Calculations on orthorhombic Si2GeSn (No. 25) ((001)-plane biaxial strain: +4.5%) with PET-OMAD-S (machine-learned potential) yield a min. optical phonon freq. at Γ (imag. as negative) of 76.96 cm⁻¹.

Calculations on BaIrGa6 (P4/mmm) with MS2 yield a calculated E_g of 0.0 eV.

With r²SCAN, we obtain for hexagonal CeNiPb (No. 194) a modulus of rigidity (Hill average) of 12.15 GPa, an aggregate Young's modulus Y (VRH) of 34.73 GPa, a second-order elastic constant C11 of 119.7 GPa, a second-order elastic constant C12 of 118.6 GPa, a second-order elastic constant C13 of 57.89 GPa and a second-order elastic constant C33 of 81.66 GPa.

Calculations on hexagonal Ti2SnO (No. 194) with r²SCAN yield a calculated E_g of 0.0 eV.